At the r²SCAN+rVV10 level, a substitutional Fe impurity at the Pt site (FePt) in 1T-PtS₂ [P3̄m1, #164] (on 1 of 9 sublattice sites) shows a lattice parameter a of 3.541 Å, a lattice constant c of 5.016 Å, an average of the 6 shortest interatomic distances from the doping site of 2.305 Å and a per-atom volume change ΔV/V_0 of -4.108 %. According to DFT (r2SCAN), the Ti₄AuIn₃(110) surface [P4/mmm, #123] (film 4.2 angstroms in thickness) has a work function Φ of 4.2 eV. According to hybrid DFT (HSE06), the (110) surface of TaPt8 [I4/mmm] (5.9 Å film) has a work function Φ of 5.5 eV. According to DFT (PBEsol), a substitutional Sb impurity at the Sn site (SbSn) in K₂PbSn₂Se₄ [C2/m, #12] (on 1 of 12 sublattice sites) (remark: doubtful) has an energy of substitution of 1.0 eV. At the DFT (r2SCAN) level, a substitutional Ga impurity at the Pb site (GaPb) (next to 4 S and 2 Se) in PbSnSSe [P2/m, #10] (on 1 of 8 sublattice sites) (remark: doubtful: the cells may differ in a second way, such as a distortion that only some of them made, so their differences needn't come from the stated change) shows an energy of substitution of 0.7 eV. At the PET-OMat-S (machine-learned potential) level, a substitutional Fe impurity at the Pt site (FePt) in CaPtIn₅ [P4/mmm, #123] (on 1 of 4 sublattice sites) shows an energy of substitution of 2.0 eV. According to OFR2, Fe₈Co₂Si [C2/m, #12] (remark: doubtful: it includes the strain energy of another functional's geometry) has a ΔE_f of -0.1 eV atom⁻¹. According to PET-OMat-S (machine-learned potential), MgHf₄N₅ [I4/m, #87] (remark: without LO-TO splitting) has a highest phonon wavenumber at q = 0 (without LO–TO splitting) of 542 cm⁻¹. At the DFT (PBEsol) level, Na₃Ba₃Sb₂Bi [P6̄2m, #189] shows a volume per atom of 35 Å³/atom. At the DFT (r2SCAN) level, a neutral Y interstitial in YCuZnAl2 [I4mm] (25-atom cell, from the pure elements) shows a defect formation enthalpy ΔH_f of 4.8 eV. At the HSE12 level, the CoAsO₄(110) surface [Imma, #74] (film 10.0 angstroms in thickness) shows a calculated direct band gap of 4.337 eV. According to HSE06@PBE, the Ca₂NBr(112̄0) surface [R3̄m, #166] (film 7.3 angstroms in thickness) has an electron affinity of 1.7 eV. According to DFT (r2SCAN), B substituting for C (next to 3 Ta and 3 V) in Ta3V2C5 [C2/m] (1 in 15) has an average DOS within approximately ±0.4 eV of the Fermi level of 0.360 states/eV per atom. At the hybrid DFT (HSE06) level, Mn₂CoO₆ [C2/m, #12] (remark: not the ground state) shows a calculated energy gap of 2.5 eV. At the DFT (r2SCAN) level, the Cs₂PdH₂(001) surface [Pnnm, #58] (film 10.8 angstroms in thickness) shows an electron affinity of 0.9 eV. According to DFT (r2SCAN), a substitutional Sc impurity at the Cu site (ScCu) in CaCu₂O₃ [Pmmn, #59] (6.25% Sc-doped) has an average DOS within approximately ±0.4 eV of the Fermi level of 0.306 states/eV per atom.